First-principles data

GGA-PBE gives the (112̄0) surface of Ge3 Pb1 Si2 in P3m1 (film thickness 4.1 Å) an average nearest-neighbor distance of 2.467 Å, a film thickness t from the outermost nuclear positions of 3.209 Å and a minimum nearest-neighbour distance of 2.369 Å. GGA-PBEsol gives the (110) surface of Heusler Co₂MnSi (film thickness 3.9 Å) an average nearest-neighbor distance of 2.342 Å, a film thickness t from the outermost nuclear positions of 2.302 Å and a minimum nearest-neighbour distance of 2.327 Å. r²SCAN gives the (100) surface of Lu4 O1 S5 in C2 (film thickness 4.9 Å) an average nearest-neighbor distance of 2.453 Å, a film thickness t from the outermost nuclear positions of 3.210 Å and a minimum nearest-neighbour distance of 2.216 Å. GGA-PBEsol gives the (112̄0) surface of Cd2 Cl1 P1 in R3m (film thickness 6.5 Å) an average nearest-neighbor distance of 2.446 Å, a film thickness t from the outermost nuclear positions of 4.866 Å and a minimum nearest-neighbour distance of 2.396 Å. GGA-PBEsol gives a slab cut parallel to the (001) plane of Hf1 O2 (t ≈ 8 Å, outermost O atoms replaced with Se) an average nearest-neighbor distance of 2.155 Å, a height difference Δz between the highest and lowest atoms of 8.526 Å and a nearest-neighbour distance from a substitution site to the rest of the slab of 2.534 Å. r²SCAN gives the (112̄0) surface of Al1 As2 In2 Sb1 in P3m1 (film thickness 6.5 Å) an average nearest-neighbor distance of 2.590 Å, a film thickness t from the outermost nuclear positions of 5.260 Å and a minimum nearest-neighbour distance of 2.456 Å. GGA-PBE predicts that the (010) surface of Mg2 N6 Si3 Zn1 in Cm (film thickness 4.6 Å) has an average nearest-neighbor distance of 1.765 Å, a film thickness t from the outermost nuclear positions of 3.618 Å and a minimum nearest-neighbour distance of 1.639 Å. GGA-PBE predicts that the (110) surface of Al1 As1 (film thickness 16.2 Å) has an average nearest-neighbor distance of 2.468 Å, a film thickness t from the outermost nuclear positions of 14.65 Å and a minimum nearest-neighbour distance of 2.445 Å. GGA-PBE predicts that the (110) surface of tetrataenite (NiFe) (film thickness 8.9 Å) has an average nearest-neighbor distance of 2.480 Å, a film thickness t from the outermost nuclear positions of 7.074 Å and a minimum nearest-neighbour distance of 2.464 Å. GGA-PBEsol predicts that the (010) surface of InGa3As3Sb in Cm (6.3 Å film) has an average nearest-neighbor distance of 2.498 Å, a film thickness t from the outermost nuclear positions of 4.914 Å and a minimum nearest-neighbour distance of 2.417 Å. GGA-PBEsol gives the (112̄0) surface of B1 In1 P2 in P3m1 (film thickness 7.2 Å) an average nearest-neighbor distance of 2.086 Å, a film thickness t from the outermost nuclear positions of 6.344 Å and a minimum nearest-neighbour distance of 1.903 Å. GGA-PBEsol gives the (112̄0) surface of Al1 Ga1 N1 P1 in P3m1 (film thickness 3.5 Å) an average nearest-neighbor distance of 1.919 Å, a film thickness t from the outermost nuclear positions of 2.745 Å and a minimum nearest-neighbour distance of 1.788 Å. GGA-PBE gives the (112̄0) surface of rhombohedral perovskite LaGaO₃ (film thickness 5.6 Å) an average nearest-neighbor distance of 2.022 Å, a film thickness t from the outermost nuclear positions of 4.720 Å and a minimum nearest-neighbour distance of 1.880 Å. r²SCAN gives the (100) surface of CsRbO2 in Imm2 (4.2 Å film) an average nearest-neighbor distance of 2.099 Å, a film thickness t from the outermost nuclear positions of 2.731 Å and a minimum nearest-neighbour distance of 1.507 Å. PBE+D3(BJ) predicts that an atomically thin sheet of 2H-SnS₂ (3 ML) has an average nearest-neighbor distance of 2.580 Å, a height difference Δz between the highest and lowest atoms of 14.62 Å and a mean interlayer spacing ⟨d⟩ of 5.828 Å. GGA-PBE gives the (110) surface of Se2 Si1 in I4̄2d (film thickness 6.3 Å) an average nearest-neighbor distance of 2.206 Å, a film thickness t from the outermost nuclear positions of 6.527 Å and a minimum nearest-neighbour distance of 2.095 Å. r²SCAN gives the (110) surface of F1 Li1 (film thickness 10.1 Å) an average nearest-neighbor distance of 1.931 Å, a film thickness t from the outermost nuclear positions of 8.389 Å and a minimum nearest-neighbour distance of 1.873 Å. GGA-PBE gives the (010) surface of ordered PdGe₀.₅Si₀.₅ in Pmc2₁ (film thickness 6.3 Å) an average nearest-neighbor distance of 2.456 Å, a film thickness t from the outermost nuclear positions of 5.043 Å and a minimum nearest-neighbour distance of 2.388 Å. LDA gives the (112̄0) surface of ordered Mg₀.₅Zn₀.₅Se in R3m (film thickness 8.1 Å) an average nearest-neighbor distance of 2.403 Å, a film thickness t from the outermost nuclear positions of 6.646 Å and a minimum nearest-neighbour distance of 2.342 Å. GGA-PBEsol gives the (110) surface of PtNiSi2 in P4mm (4.6 Å film) an average nearest-neighbor distance of 2.336 Å, a film thickness t from the outermost nuclear positions of 2.591 Å and a minimum nearest-neighbour distance of 2.273 Å. GGA-PBEsol predicts that the (100) surface of Mo1 N1 Ti1 in Imma (film thickness 4.1 Å) has an average nearest-neighbor distance of 2.008 Å, a film thickness t from the outermost nuclear positions of 2.371 Å and a minimum nearest-neighbour distance of 1.956 Å. GGA-PBEsol gives the (001) surface of NaTl in Fd-3m (7.5 Å film) an average nearest-neighbor distance of 3.264 Å, a film thickness t from the outermost nuclear positions of 6.369 Å and a minimum nearest-neighbour distance of 3.199 Å. GGA-PBEsol predicts that the (110) surface of zincblende CdSe in F4̄3m (film thickness 17.2 Å) has an average nearest-neighbor distance of 2.609 Å, a film thickness t from the outermost nuclear positions of 15.49 Å and a minimum nearest-neighbour distance of 2.578 Å. GGA-PBEsol predicts that the (100) surface of Cu3 K1 S2 in C2/m (film thickness 13.2 Å) has an average nearest-neighbor distance of 2.345 Å, a film thickness t from the outermost nuclear positions of 12.56 Å and a minimum nearest-neighbour distance of 2.109 Å.